First-principles data

At the optB88-vdW//rev-vdW-DF2 level, the reaction of 8 Ti(CH3)Cl3(g) with 2 SiH4(g) to give TiSi2(s), 3 TiCl4(g), 4 TiCl3(g) and 8 CH4(g) (remark: this method missed its lab check, putting depositions too far uphill) shows an electronic reaction energy of -3.17 eV, a reaction free energy with each gas at 1 bar (200 °C) of -5.02 eV, a reaction free energy with each gas at 1 bar (300 °C) of -5.52 eV and a reaction free energy with each gas at 1 bar (400 °C) of -6.00 eV.